Computed values

| Crystal | Symmetry | Functional | d_NN(Mn–S) [Å] | d_NN(Na–S) [Å] | d_NN(Rb–S) [Å] |
|---|---|---|---|---|---|
| RbNaMnS3 | P-1 | r2SCAN+rVV10 | 2.22 | 2.76 | 3.23 |